First-principles data

According to DFT (r2SCAN), ThMgPN in #129 has an energy of formation of -1.49 eV per atom.
At the DFT (r2SCAN) level, a (102)-oriented surface of TlAg7Bi8F32 in #123 shows a surface energy of 0.38 J/m².
According to NEVPT2, MgTa2O6 (magnesium ditantalate) in #162 has an energy of Ni²⁺'s ³T2 band of 0.67 eV, an energy of Ni²⁺'s ³T1(F) band of 1.15 eV and an energy of Ni²⁺'s ³T1(P) band of 2.89 eV.
According to HSE06+D3, chalcopyrite lithium aluminum ditelluride has an energy of formation of -0.80 eV per atom.
At the DFT (r2SCAN) level, fergusonite YNbO4 in C2/c shows an energy of formation of -3.46 eV per atom.
According to DFT (r2SCAN), Zn8FeGa3O9N3 in P1 has a largest atomic moment of 3.27 μB, a magnetisation of 0.00 T, a size of the spin polarisation at Fermi level of 0.00 % and a lead of parallel spins over the best other order of -9 meV per magnetic atom.
At the HSE06, as a correction to r2SCAN level, a (110)-oriented surface of Sc2HfO5 in #63 (against: GaAs) shows an ionisation energy by HSE06 of 7.31 eV and an electron affinity by HSE06 of 0.73 eV.
At the r2SCAN+rVV10 level, LiSr4BiTe3 in #164 shows a density of 5.07 g/cm³, an energy above competing phases of 8 meV/atom and a cohesive energy of 3.84 eV/atom.
According to DFT (r2SCAN), a (110)-oriented surface of Th3Ni3Sb4 in #220 (no spin) has a work function of 4.23 eV.
At the DFT (r2SCAN) level, a (100)-oriented surface of Ti2C (dititanium carbide) in #141 shows a work function of 3.66 eV.
At the DFT (r2SCAN) level, Ba4V2O8Te in #9 shows a net moment of 0.00 μB per atom.
At the r2SCAN+rVV10 level, K3CaY3Sc6Ni6Bi8Se3 in #156 (face: (0 1 9)) shows a mean surface energy of the equilibrium shape of 0.47 J/m², a share of the equilibrium shape on its main form of face of 69 %, a flatness of the equilibrium shape of 4.19, an elongation of the equilibrium shape of 1, a sphericity of the equilibrium shape of 0.65 and a formation energy of a 5 nm particle of -0.832 eV per atom.